DFT results

| crystal | space group | functional | hole mass (at 12° from [101]) [m_e] | hole mass (at 16° from the normal to the ac plane) [m_e] | hole mass (at 10° from [10−1]) [m_e] |
|---|---|---|---|---|---|
| K2TaI2Br4 | P-1 | r²SCAN+rVV10 | 2.0 | 7.2 | 30 |